First-principles data

[DFT-r2SCAN] Si substituting for In near the a-HfO2/a-In2O3 interface, in the amorphous In2O3, 3.1 Å away from interface 1 (remark: one site in one model; one charge is only metastable; the glass itself may hold the carrier; includes a wider rearrangement of the stack; the same calculation in HSE06 missed its lab check): transition level above valence band of amorphous In2O3 (+2/+1) = -0.06 eV